Q: What does r2SCAN+rVV10 with PBEsol's Born charges and ε∞ give for Ca2TiO4 (Ruddlesden-Popper) ((001) film at -2% biaxial strain, space group Pbca, the ideal Ruddlesden-Popper cell's axes a ≤ b, single domain at 0 K and fixed strain) (remark: this method missed its lab check)?
A: The average static dielectric constant is 51.7, the static dielectric constant ε_s normal to the film plane is 19.2, the static dielectric tensor component ε_aa is 68.0, the static permittivity in the b direction is 68.0 and the static relative permittivity along the c axis is 19.2.

Q: What does DFT-PBEsol give for tetragonal (P42/nmc) ZrO2 with Ti on 9.38% of the cation sites (stress-free, one quasi-random Zr29Ti3O64 cell) (remark: the same calculation in r2SCAN+rVV10 missed its lab check; the cell is held, and may deform if free)?
A: The average clamped static dielectric constant is 55.5, the lowest principal low-frequency permittivity at constant strain, electronic plus ionic is 20.4, the intermediate principal component of the static permittivity tensor (clamped) is 71.5 and the largest principal static relative permittivity ε^S is 74.5.

Task: estimate the DFT-r2SCAN result for m-phase ZrO2 (P21/c) containing yttrium at 12.5% and niobium at 12.5% of all cations (stress-free, one quasi-random Zr24Y4Nb4O64 cell).
Answer: average clamped static dielectric constant 21.5, lowest principal low-frequency permittivity at constant strain, electronic plus ionic 17.3, intermediate principal component of the static permittivity tensor (clamped) 22.6 and largest principal static relative permittivity ε^S 24.8

Q: What does DFT (LDA) give for anatase TiO2 with 2 Al for Ti and 1 O vacancy in 8 formula units (one quasi-random cell, stress-free, space group P-1, the ideal anatase cell's axes a ≤ b, single domain at 0 K and fixed strain) (remark: the same calculation in r2SCAN+rVV10 missed its lab check; the anatase cell is partly reconstructed; its symmetry isn't settled)?
A: The average static dielectric constant is 18.4, the static dielectric tensor component ε_aa is 16.3, the static permittivity in the b direction is 20.6 and the static relative permittivity along the c axis is 18.4.

Task: estimate the r2SCAN+rVV10 result for polar orthorhombic (Pca21) ZrO2 with Er on 6.25% of the cation sites and compensating vacancies on 1.56% of the O sites ((111) film at +2% biaxial strain, one quasi-random Zr30Er2O63 cell) (remark: not checked against measurements).
Answer: average clamped static dielectric constant 29.1, ε_zz^S (static, z along the film normal) 28.1, mean electronic dielectric constant 4.96, ε_aa(0) at fixed strain, a being the long axis 22.3, strain-clamped static dielectric constant ε_bb 30.0 and static dielectric constant along the polar c axis at fixed strain 35.0

Task: estimate the DFT (LDA) result for TiO2:N,F (rutile, 1 N_O + 1 F_O in 8 f.u.) (lowest arrangement found, stress-free, space group Cm, the ideal rutile cell's axes a ≤ b, single domain at 0 K and fixed strain) (remark: the same calculation in r2SCAN+rVV10 missed its lab check; undoped rutile TiO2 comes out much too soft).
Answer: average static dielectric constant 108, static dielectric tensor component ε_aa 90.4, static permittivity in the b direction 90.4 and static relative permittivity along the c axis 144

Q: What does r2SCAN+rVV10 give for Pca21 Al:HfO2 (6.25% Al on the cation sublattice, 1.56% compensating V_O on the O sublattice, dopants filling adjacent (001) cation planes in sequence) (stress-free, Hf30Al2O63 cell)?
A: The average clamped static dielectric constant is 21.2, the ε_aa(0) at fixed strain, a being the long axis is 18.7, the strain-clamped static dielectric constant ε_bb is 22.6 and the static dielectric constant along the polar c axis at fixed strain is 22.4.

Task: estimate the DFT-HSE06 result for (La,Si):HfO2, tetragonal P42/nmc, 6.25% La plus 3.12% Si cation-site substitution with compensating vacancies on 1.56% of O sites (stress-free, one quasi-random Hf29La2SiO63 cell) (remark: the same calculation in r2SCAN+rVV10 missed its lab check; the tetragonal cell is distorted, and is tetragonal only on average; the cell is held, and may deform if free; linear only in small fields; functionals disagree widely).
Answer: average clamped static dielectric constant 33.2, lowest principal low-frequency permittivity at constant strain, electronic plus ionic 22.2, intermediate principal component of the static permittivity tensor (clamped) 34.0 and largest principal static relative permittivity ε^S 43.4

Q: What does DFT (LDA) give for m-phase ZrO2 (P21/c) containing barium at 3.12% and tantalum at 6.25% of all cations (stress-free, one quasi-random Zr29Ta2BaO64 cell)?
A: The average clamped static dielectric constant is 20.6, the lowest principal low-frequency permittivity at constant strain, electronic plus ionic is 16.5, the intermediate principal component of the static permittivity tensor (clamped) is 21.7 and the largest principal static relative permittivity ε^S is 23.5.

Q: What does r2SCAN+rVV10 give for tetragonal (P42/nmc) Hf0.5Zr0.5O2:Al with Al at a cation-site fraction of 12.5% and compensating V_O at an O-site fraction of 3.12% (stress-free, one quasi-random Hf14Zr14Al4O62 cell) (remark: this method missed its lab check; the tetragonal cell is distorted, and is tetragonal only on average)?
A: The average clamped static dielectric constant is 24.6, the lowest principal low-frequency permittivity at constant strain, electronic plus ionic is 20.5, the intermediate principal component of the static permittivity tensor (clamped) is 25.1 and the largest principal static relative permittivity ε^S is 28.0.

Q: What does DFT-PBEsol give for o-HfO2 (Pca2₁, polar) ((111) film at +1% biaxial strain) (remark: not checked against measurements)?
A: The average clamped static dielectric constant is 23.3, the ε_zz^S (static, z along the film normal) is 22.4, the mean electronic dielectric constant is 5.13, the ε_aa(0) at fixed strain, a being the long axis is 20.6, the strain-clamped static dielectric constant ε_bb is 25.9 and the static dielectric constant along the polar c axis at fixed strain is 23.3.

Q: What does r2SCAN+rVV10 give for (La,Ga):Hf0.5Zr0.5O2, tetragonal P42/nmc, 3.12% La plus 3.12% Ga cation-site substitution with compensating vacancies on 1.56% of O sites (stress-free, one quasi-random Hf15Zr15LaGaO63 cell) (remark: this method missed its lab check; the cell is held, and may deform if free; linear only in small fields)?
A: The average clamped static dielectric constant is 49.9, the lowest principal low-frequency permittivity at constant strain, electronic plus ionic is 20.9, the intermediate principal component of the static permittivity tensor (clamped) is 55.4 and the largest principal static relative permittivity ε^S is 73.5.